Calculated properties

GGA-PBEsol gives CaMgSbH in P-6m2 a direction-averaged hole mass m_h (harmonic mean) of 0.275 m_0, a Voigt–Reuss–Hill shear modulus of 19.84 GPa, a Hill-averaged Young's modulus of 52.33 GPa, a highest Γ-point phonon frequency of the simulation cell of 779.7 cm^-1, a ν (Hill average) of 0.319 and a speed of sound (longitudinal, polycrystalline) of 4.393 km s⁻¹.

DFT-LDA predicts that Ge1 Pt1 Si1 in P4/nmm (superlattice with a 1 + 1 repeat) has a density of states N(E) averaged over approximately E_F ± 0.4 eV of 0.371 states/eV per atom.

GGA-PBEsol predicts that zinc-blende ZnSe in F-43m has a direction-averaged hole mass m_h (harmonic mean) of 0.218 m_0. In experiments on it, the hole mass is 0.6 m_e (zincblende, 300 K).

MACE-MPA-0 (machine-learned potential) gives Pb1 Ti3 in Pm-3n a ΔH_f of -0.08 eV per atom.